{"compound": "SrPd2As2", "space_group": "I4/mmm", "system": "+3% biaxial strain in the (001) plane", "method": "GGA-PBEsol", "remark": "doubtful: the k-mesh, or the interpolation on it, may be too coarse", "electronic density of states near the Fermi level (within about 0.2 eV) [states/eV per atom]": 0.395}
{"compound": "Ga2SeTe2", "space_group": "No. 166", "method": "LDA", "electronic density of states near the Fermi level (within about 0.2 eV) [states/eV per atom]": 0.423}
{"compound": "TaVN", "space_group": "P3m1", "system": "on the lattice of TaNbN", "method": "LDA", "electronic density of states near the Fermi level (within about 0.2 eV) [states/eV per atom]": 0.538, "⟨v_F⟩ [10⁵ m/s]": 4.105}
{"compound": "Hf2ZrTiSi4", "space_group": "No. 6", "method": "GGA-PBE", "electronic density of states near the Fermi level (within about 0.2 eV) [states/eV per atom]": 0.253}
{"compound": "InPtZn", "space_group": "No. 74", "system": "+2.4% axial strain in the [001] direction", "method": "LDA (VWN)", "electronic density of states near the Fermi level (within about 0.2 eV) [states/eV per atom]": 0.330}
{"compound": "Cd2SSe", "space_group": "R-3m", "method": "GGA-PBEsol", "remark": "doubtful", "electronic density of states near the Fermi level (within about 0.2 eV) [states/eV per atom]": 0.130}
{"compound": "Bi2TiAlO6", "space_group": "No. 123", "method": "PW91", "electronic density of states near the Fermi level (within about 0.2 eV) [states/eV per atom]": 0.292}
{"compound": "Au5Bi", "space_group": "R32", "system": "+0.8% uniaxial strain along [1-100]", "method": "LDA", "electronic density of states near the Fermi level (within about 0.2 eV) [states/eV per atom]": 0.260}